First-principles data

Formula, Symmetry, Functional, Atomic volume [A^3/atom]
Hf1 S3 Se3 Ti2, "Cm, monoclinic", rev-vdW-DF2, 21.3
Pb1 Sr3 Te4, "P4/mmm, tetragonal", r2SCAN meta-GGA, 37.1
As2 O1 Se2, "C2/m, monoclinic", HSE06+D3, 21.1
Ca3Pd2Sn3, C2/m, PET-OMAD-S (machine-learned potential), 24.2